Calculated properties

a-In–Ga–Zn–O with cation ratio In:Ga:Zn = 1:2:1, O atom (bonded to 1 In and 2 Ga; 3.35 Å from the defect) at an O vacancy (charge 0; the missing O was bonded to 2 Ga and 2 Zn; nearest metals Ga at 1.3 Å, Zn at 1.8 Å, Zn at 2.0 Å, Ga at 2.4 Å and Ga at 3.2 Å); LAK on r²SCAN geometries (remark: such values missed their lab check; a learned potential made the glass; includes a lasting rearrangement of the glass; the sign means little, as η is near 1); quadrupole coupling C_Q of ¹⁷O -3.15 MHz
amorphous oxide of In and Zn in the atomic ratio 2:1, O atom (bonded to 3 In; 3.56 Å from the defect) at interstitial H (charge -1; as H on metal; nearest metals Zn at 1.7 Å, In at 2.0 Å, Zn at 2.5 Å, In at 3.1 Å and In at 3.3 Å); HSE06 on r²SCAN geometries (remark: such values missed their lab check; a learned potential made the glass; usually not the lowest form at this charge; includes a lasting rearrangement of the glass); quadrupole coupling C_Q of ¹⁷O 5.02 MHz
amorphous oxide of In and Zn in the atomic ratio 5:1, O atom (bonded to 2 In and 2 Zn; to 3 In and 1 Zn without the defect; 2.76 Å from the defect) at an O vacancy holding two H (charge 0; as two H on metals; the missing O was bonded to 3 In; nearest metals In at 1.8 Å, In at 2.2 Å, In at 2.3 Å, In at 3.1 Å and In at 3.3 Å); LAK on r²SCAN geometries (remark: such values missed their lab check; a learned potential made the glass; includes a lasting rearrangement of the glass); quadrupole coupling C_Q of ¹⁷O 2.89 MHz
a-In–Ga–Zn–O with cation ratio In:Ga:Zn = 5:1:6, O atom (bonded to 2 In and 2 Zn; 3.27 Å from the defect) at an O vacancy holding two H (charge +2; as one H on metal and a hydroxyl; the missing O was bonded to 4 Zn; nearest metals Zn at 1.9 Å, Zn at 1.9 Å, Zn at 2.0 Å, Zn at 2.0 Å and Ga at 3.6 Å); LAK on r²SCAN geometries (remark: such values missed their lab check; a learned potential made the glass); quadrupole coupling C_Q of ¹⁷O 1.35 MHz
a-In–Ga–Zn–O with cation ratio In:Ga:Zn = 1:4:1, O atom (bonded to 3 Ga and 1 Zn; 2.97 Å from the defect) at an O vacancy (charge 0; the missing O was bonded to 2 Ga; nearest metals Ga at 1.7 Å, Ga at 1.7 Å, Zn at 2.7 Å, Ga at 2.9 Å and Zn at 3.1 Å); HSE06 on r²SCAN geometries (remark: such values missed their lab check; a learned potential made the glass); quadrupole coupling C_Q of ¹⁷O -2.92 MHz
amorphous In-Ga-Zn oxide (In:Ga:Zn = 2:3:1), O atom (bonded to 2 In and 1 Ga at 1.86 to 2.11 Å), defect-free, quenched sample 6; r2SCAN (remark: such values missed their lab check; a learned potential made the glass); quadrupole coupling C_Q of ¹⁷O 4.66 MHz; field-gradient asymmetry η 0.50
amorphous oxide of Ga and Zn in the atomic ratio 5:1, O atom (bonded to 2 Ga and 1 Zn; 3.22 Å from the defect) at interstitial H (charge +1; as a hydroxyl; nearest metals Ga at 2.3 Å, Ga at 2.8 Å, Ga at 2.9 Å, Zn at 2.9 Å and Ga at 3.1 Å); LAK on r²SCAN geometries (remark: such values missed their lab check; a learned potential made the glass); quadrupole coupling C_Q of ¹⁷O 5.71 MHz
amorphous oxide of In and Zn in the atomic ratio 1:5, O atom (bonded to 1 In and 3 Zn; 3.51 Å from the defect) at an O vacancy (charge +2; the missing O was bonded to 4 Zn; nearest metals Zn at 2.1 Å, Zn at 2.4 Å, Zn at 2.5 Å, Zn at 3.1 Å and Zn at 3.2 Å); HSE06 on r²SCAN geometries (remark: such values missed their lab check; a learned potential made the glass; includes a lasting rearrangement of the glass); quadrupole coupling C_Q of ¹⁷O -2.32 MHz
a-In–Ga–Zn–O with cation ratio In:Ga:Zn = 2:1:3, O atom (bonded to 1 In, 1 Ga and 2 Zn at 1.87 to 2.34 Å), defect-free, quenched sample 7; HSE06 on r²SCAN geometries (remark: such values missed their lab check; a learned potential made the glass); quadrupole coupling C_Q of ¹⁷O -1.50 MHz
amorphous oxide of Ga and Zn in the atomic ratio 2:1, O atom (bonded to 3 Ga; 2.57 Å from the defect) at an O vacancy with one H 3.6 Å away (charge -1; as H on metal; the missing O was bonded to 2 Ga and 1 Zn; the metals nearest to the vacant site are Ga at 1.5 Å, Ga at 1.6 Å, Zn at 2.1 Å, Ga at 3.2 Å and Ga at 3.2 Å); HSE06 on r²SCAN geometries (remark: such values missed their lab check; a learned potential made the glass; metals trap two of the electrons; includes a lasting rearrangement of the glass); quadrupole coupling C_Q of ¹⁷O 5.29 MHz
am-Ga2O3, O atom (bonded to 3 Ga; 2.53 Å from the defect) at interstitial H (charge -1; as H on metal; nearest metals Ga at 1.6 Å, Ga at 1.8 Å, Ga at 2.8 Å, Ga at 2.9 Å and Ga at 3.0 Å); r2SCAN (remark: such values missed their lab check; a learned potential made the glass; usually not the lowest form at this charge); quadrupole coupling C_Q of ¹⁷O 5.34 MHz; field-gradient asymmetry η 0.47
amorphous oxide of In and Ga in the atomic ratio 1:5, O atom (bonded to 3 Ga; 2.79 Å from the defect) at an O vacancy holding two H (charge +2; as one H on metal and a hydroxyl; the missing O was bonded to 3 Ga; nearest metals Ga at 1.8 Å, Ga at 2.1 Å, Ga at 2.1 Å, Ga at 3.1 Å and Ga at 3.6 Å); HSE06 on r²SCAN geometries (remark: such values missed their lab check; a learned potential made the glass); quadrupole coupling C_Q of ¹⁷O 4.37 MHz